Simulation summary

Li2HgGeS2Se2 (space group Fmm2), +1% biaxial strain in the (001) plane | r2SCAN | energy difference ΔE with respect to the unstrained lattice 0.815 meV/atom | mean biaxial stress (tension positive) 0.563 GPa
MgGeO3 (space group Pbca), -1.5% biaxial strain in the (001) plane | rigid-ion Morse (force field) | energy difference ΔE with respect to the unstrained lattice 2.959 meV/atom | mean biaxial stress (tension positive) -2.724 GPa
Mg2C3 (space group Pnnm), -1% biaxial strain in the (001) plane | PBEsol | energy difference ΔE with respect to the unstrained lattice 1.569 meV/atom | mean biaxial stress (tension positive) -1.955 GPa
FeCuBr2I2 (space group P1, no. 1), +2% biaxial strain in the (010) plane | PET-OMat-S (machine-learned potential) | energy difference ΔE with respect to the unstrained lattice 1.311 meV/atom | mean biaxial stress (tension positive) 0.275 GPa
Cd2LaRh (space group Cmcm), +1% uniaxial strain along [010] | PET-OMAD-S (machine-learned potential) (remark: doubtful: it relaxed to a cell whose proportions differ from the given one's by over 8%) | energy difference ΔE with respect to the unstrained lattice 0.572 meV/atom | uniaxial stress σ (positive in tension) 0.876 GPa
tiemannite (mercury selenide), +3.6% shear strain between [110] and [001] | r2SCAN | energy difference ΔE with respect to the unstrained lattice 2.473 meV/atom | σ_shear 0.757 GPa
K2NiF4-type strontium orthotitanate, +3% uniaxial strain along [110] | PBEsol | energy difference ΔE with respect to the unstrained lattice 7.148 meV/atom | uniaxial stress σ (positive in tension) 5.764 GPa
Cu2KRb3Sb2 (space group Pm, no. 6), -1.2% uniaxial strain along [100] | PET-OMAD-S (machine-learned potential) | energy difference ΔE with respect to the unstrained lattice 0.248 meV/atom | uniaxial stress σ (positive in tension) -0.186 GPa